Simulation summary

According to r2SCAN on HSE06 geometries, Ir at an interstitial site (Ir(i)) in 4H-SiC (4H polytype, charge +2, spin 1/2, about Cs symmetry, nucleus: Si with 4 C at 1.86 to 1.88 Å, 4.03 Å from the atom with the most spin) (remark: this charge is never the stable one; sensitive to the k-mesh; the isotropic part lacks core polarization) has a ²⁹Si isotropic hyperfine coupling constant of -78.6 MHz and an anisotropic part b of the silicon-29 hyperfine interaction (where A∥ = a + 2b) of -8.18 MHz.

At the PBEsol on HSE06 geometries level, Rh at an interstitial site (Rh(i)) in diamond cubic Si in Fd-3m (charge +1, spin 1, about Td symmetry, nucleus: Si with 4 Si at 2.35 Å, 5.93 Å from the atom with the most spin, mean of 12 alike) (remark: not a gapped ground state in this method; the isotropic part lacks core polarization) shows a ²⁹Si isotropic hyperfine coupling constant of -0.89 MHz and an anisotropic part b of the silicon-29 hyperfine interaction (where A∥ = a + 2b) of -0.32 MHz.